We ran r²SCAN on LiYS2 in I-42d and found that its volume is 26 Å³ per atom.
When NaCo9Si4 (sodium cobalt silicide) in #140 is calculated with r²SCAN, the largest atomic moment is 1.64 μB, the magnetisation is 0.63 T, the size of the spin polarisation at Fermi level is 25 % and the lead of parallel spins over the best other order is 12 meV per magnetic atom.
We ran r²SCAN on Sr5La2Sc2Ti4V2Sb2O17 in I4/mmm and found that its magnetic moment is 0.0 μB per atom.
We ran r²SCAN on monoclinic Li$_{2}$Pb$_{2}$S$_{3}$(111) in C2/m, #12 and found that its surface energy is 0.3 J/m².
We ran r²SCAN on rhombohedral TlGaO$_{3}$ in R-3, #148 and found that its formation energy is -1.4 eV per atom.
We ran r²SCAN on rhombohedral MnCu$_{3}$Al$_{4}$ in R-3m, #166 and found that its magnetic moment is 0.0 μB per atom.
When cubic LiFeGa$_{2}$ in Fm-3m, #225 is calculated with r²SCAN, the bulk modulus is 83 GPa.
We ran r2SCAN+U on triclinic Hf$_{2}$TiO$_{5}$ in P1, #1 and found that its volume is 12 Å³ per atom.